Simulation summary

Formula & Space group & Case & Method & Remark & Result & experiment \\
\hline
α-quartz SiO2 & - & pair made of a C dopant on a Si site and a F interstitial defect (C_Si–F_i) & HSE06 hybrid DFT & C_Si–F_i(+1) can rearrange into a lower defect; C_Si–F_i can rearrange into a lower defect; F_i(+1) can rearrange into a lower defect; F_i can rearrange into a lower defect & pair binding energy (positive = bound) for C_Si^0 + F_i^+1 -> (C_Si–F_i)^+1 1.86 eV & - \\
2H-MoSe2 & P63/mmc & Fe on Mo's site & r2SCAN+rVV10 with HSE06 band edges & - & ZPL position for hole capture by a center of charge -1 0.75 eV; Franck-Condon shift d_FC for capture of a hole by a center of charge -1 0.05 eV; peak photon energy emitted if hole capture by the -1 charge state is radiative 0.70 eV; full width at half maximum of the emission band at 300 K for hole capture at charge -1 0.12 eV & - \\
chalcopyrite SnCdP2 & - & Li dopant on a Cd site (Li_Cd), optimal growth conditions for forming the defect & r2SCAN+rVV10 with HSE06 band edges & - & formation energy in the 0 charge state with the Fermi level at the valence band maximum 1.10 eV; formation energy in the -1 charge state with the Fermi level at the valence band maximum 1.13 eV & - \\
tetragonal ordered Mg0.25Hg0.25Zn0.5S & I-42m, #121 & N dopant on a S site (N_S), optimal growth conditions for forming the defect & r2SCAN with HSE06 band edges & further charges may be stable & formation energy in the +3 charge state with the Fermi level at the valence band maximum 2.94 eV; formation energy in the +2 charge state with the Fermi level at the valence band maximum 3.46 eV; formation energy in the +1 charge state with the Fermi level at the valence band maximum 3.63 eV; formation energy in the -1 charge state with the Fermi level at the valence band maximum 4.80 eV & - \\
orthorhombic HgGeS (012) & Pmmn, #59 & top layer S, then Hg & r2SCAN+rVV10 & - & azimuthally averaged tensile surface stress 0.4 N/m & - \\
orthorhombic Pt5Ti3 & Ibam, #72 & neutral missing Ti atom (v_Ti), under Ti-rich growth conditions, 4a site at x = 0, y = 0, z = 0.25 & r2SCAN meta-GGA & - & formation energy 3.1 eV & - \\
orthorhombic BiSbTe (210) & Pnma, #62 & top layer Te, then Bi, Sb and Te & r2SCAN+rVV10 & - & outward displacement of the outermost Te atoms relative to the slab centre -0.01 Å & - \\
ordered zinc-blende In0.5Ga0.5As & - & interstitial N (N_i) diffusion, net charge 0, unpaired electrons: 1 & CCSD(T) embedded in RPA+ & In r2SCAN, at the highest saddle, a mostly filled level lies 0.45 eV above the host's conduction edge, so with that method's gap the defect may not hold this charge there; The program warned of gap_may_close and lost_moment; The region's orbitals weren't clearly set apart from the rest in both structures, so the two regions may not be alike; The program warned of embedding_orbital_count_uncertain, gap_may_close and lost_moment & E_m in the (0 0 1) plane 0.69 eV & - \\
tetragonal Rh2LaB2C (112) & I4/mmm, #139 & top layer B, then LaRh2C & r2SCAN meta-GGA & - & workfunction 3.9 eV & - \\
zinc-blende GaAs & F-43m & As on Ga's site next to Ga on As's site & r2SCAN meta-GGA & - & pair binding energy (positive = bound) for As_Ga^+2 + Ga_As^-1 -> (As_Ga–Ga_As)^+1 1.88 eV; pair binding energy (positive = bound) for As_Ga^+1 + Ga_As^-1 -> (As_Ga–Ga_As)^0 2.08 eV; pair binding energy (positive = bound) for As_Ga^0 + Ga_As^-2 -> (As_Ga–Ga_As)^-2 1.41 eV & - \\
wurtzite ZnO & P63mc, #186 & interstitial Sn (Sn_i) diffusion, net charge +4 & r2SCAN meta-GGA & r2SCAN's barrier changed by +0.32 eV from the smaller supercell to the larger, so it may not be converged in the cell's size; In r2SCAN another form that isn't compact lies up to 0.3 eV below the one that the barrier counts from & E_m in the (0 0 1) plane 1.64 eV; upper limit of the migration energy for three-dimensional diffusion 1.98 eV & - \\
triclinic Ag2S2O7 (001) & P-1, #2 & top layer O, then Ag, from the bulk band edges & HSE06 hybrid DFT & - & IP 7.7 eV & - \\
PaP2 & P4/nmm & - & r2SCAN meta-GGA & - & atomic volume 20 Å³/atom & - \\
Gd2Ti2O7 & Fd-3m & neutral Gd vacancy, Gd-rich & r2SCAN meta-GGA & - & unrelaxed E_form 15.00 eV; change in total magnetic moment 6 μB & - \\
Al4SnO7 & Pmn21 & N on O's site, site 4b at 0.22 0.36 0.17 & r2SCAN with HSE06 band edges & further charges may be stable & transition level ε(−1/0) measured from the VBM 2.10 eV; transition level ε(−1/0) measured down from the CBM 2.57 eV & - \\
Ba2Sn0.611Zr0.389O4 & I4/mmm & random alloy & r2SCAN meta-GGA & - & mean nearest-neighbour Sn–O distance 2.08 Å; mean nearest-neighbour Zr–O distance 2.10 Å & - \\
dmitryivanovite (Al2CaO4) & - & electron self-trapping & r2SCAN meta-GGA & no self-trapped carrier was found & energy gain of the trapped state over the delocalized state 0.00 eV & - \\
rhombohedral HfS2 & R-3m, #166 & P dopant on a S site (P_S) & r2SCAN+rVV10 with HSE06 band edges & - & 300 K emission peak width (FWHM) for capture of a CBM electron by the 0 charge state 0.38 eV & - \\
cubic CrN (210) & - & top layer CrN, then CrN & r2SCAN meta-GGA & - & outward displacement of the outermost N atoms relative to the slab centre -0.06 Å; outward displacement of the outermost Cr atoms relative to the slab centre -0.15 Å & - \\
orthorhombic InSbS3 (101) & Pnma, #62 & top layer Sb, then S and S & r2SCAN+rVV10 & - & specific surface energy 0.4 J/m² & - \\
tetragonal B2AsP & P-4m2, #115 & electron self-trapping & r2SCAN meta-GGA & no self-trapped carrier was found & energy gain of the trapped state over the delocalized state 0.00 eV & - \\
LaFe2Si2 & I4/mmm & (101) surface, ending in half a plane of La over Fe & r2SCAN meta-GGA & - & azimuthally averaged tensile surface stress 0.1 N/m & - \\
CrNbO4 & C2/m & (110) surface, ending in O over O and Cr, from the bulk band edges & HSE06 hybrid DFT & - & IP 7.2 eV & - \\
trigonal In4Bi2S9 & P-3c1, #165 & Mg dopant on an In site (Mg_In), 4d position, fractional coordinates 1/3, 2/3, 0.32, growth conditions that best promote this defect & r2SCAN with HSE06 band edges & further charges may be stable & formation energy in the +1 charge state with the Fermi level at the valence band maximum 0.83 eV; formation energy in the -1 charge state with the Fermi level at the valence band maximum 1.08 eV & - \\
15R-SiC & - & - & r2SCAN meta-GGA & - & calculated band-gap energy 2.3 eV & band gap 2.9 eV (15R, 300 K) \\
rhombohedral K2SnN6H12 & R-3, #148 & Ba dopant on a K site (Ba_K), μ_i fixed by the host's decomposition phases & r2SCAN with HSE06 band edges & further charges may be stable & defect formation energy with E_F halfway between the VBM and CBM -0.37 eV & - \\
orthorhombic LaOS & Cmce, #64 & C dopant on an O site (C_O), optimal growth conditions for forming the defect & r2SCAN with HSE06 band edges & further charges may be stable & formation energy in the 0 charge state with the Fermi level at the valence band maximum 6.89 eV; formation energy in the -1 charge state with the Fermi level at the valence band maximum 7.68 eV; formation energy in the -2 charge state with the Fermi level at the valence band maximum 9.08 eV & - \\
MgMoN2 & P63/mmc & Mo vacancy, in the growth that favours it most & r2SCAN with HSE06 band edges & further charges may be stable & formation energy in the -1 charge state with the Fermi level at the valence band maximum 5.75 eV; formation energy in the -2 charge state with the Fermi level at the valence band maximum 6.12 eV; formation energy in the -3 charge state with the Fermi level at the valence band maximum 7.04 eV; formation energy in the -4 charge state with the Fermi level at the valence band maximum 8.38 eV & - \\
tetragonal ordered BeGe0.5Si0.5P2 & I-4, #82 & missing P atom (v_P) & HSE06 hybrid DFT & - & transition level ε(0/+1) measured from the VBM 0.87 eV; transition level ε(0/+1) measured down from the CBM 0.71 eV; transition level ε(−1/0) measured from the VBM 1.43 eV; transition level ε(−1/0) measured down from the CBM 0.15 eV & - \\
chalcopyrite Ga0.5Al0.5P & - & H interstitial defect (H_i), optimal growth conditions for forming the defect & r2SCAN with HSE06 band edges & - & formation energy in the +1 charge state with the Fermi level at the valence band maximum 1.06 eV; formation energy in the 0 charge state with the Fermi level at the valence band maximum 2.73 eV; formation energy in the -1 charge state with the Fermi level at the valence band maximum 3.46 eV & - \\
triclinic Mo10Ag6O33 & P-1, #2 & Cl dopant on an O site (Cl_O), atomic position 2i: 0.04, 0.62, 0.63 & HSE06 hybrid DFT & - & transition level ε(0/+1) measured from the VBM 1.44 eV; transition level ε(0/+1) measured down from the CBM 1.68 eV; transition level ε(−1/0) measured from the VBM 2.91 eV; transition level ε(−1/0) measured down from the CBM 0.21 eV & - \\
ullmannite-type IrSbSe & - & missing Se atom (v_Se) & r2SCAN with HSE06 band edges & further charges may be stable & 300 K emission peak width (FWHM) for capture of a CBM electron by the +1 charge state 0.24 eV & - \\